Computed values

crystal	case	functional	remark	O-Ga bond distance [Å]	length of the O-Si bond to the adsorbed species [Å]
amorphous InGaZnO4 with 6.9 OH per nm²	surface O atom (bonded to Ga, and to Si of the adsorbate; 0.4 Å below the adsorbate-free surface's top heavy atom; one of 2 alike) beside the adsorbed product of the step O-H* + O-SiMe2(NMe2)* → (O)2SiMe2* + HNMe2 (earlier: SiMe2(NMe2)2 binds at O-H and loses NMe2 as HNMe2), coverage 0.86 per nm²	r²SCAN+rVV10	one small patch, and a learned potential made the glass; the surface is metastable, as it has a lower form; the product may have lower forms	1.81	1.64